First-principles data

r²SCAN+rVV10 run on freestanding monolayer 2H-WSe2 under 4% biaxial tension with one W vacancy (remark: not checked against measurements) finished: neutral defect formation energy referenced to bcc W = 4.70 eV, formation energy at q = 0 under tungsten-rich conditions = 4.70 eV, formation energy at q = 0 under selenium-rich conditions = 3.22 eV
rev-vdW-DF2 run on adatom of Au on free-standing monolayer MoS2 (2H) under 2% biaxial compression (remark: not checked against measurements) finished: uncharged-defect formation energy (μ_Au from bulk fcc Au) = 2.48 eV
rev-vdW-DF2 run on Ge adatom on a freestanding 2H-WS2 monolayer (remark: not checked against measurements) finished: formation energy when neutral (from diamond-structure Ge) = 2.66 eV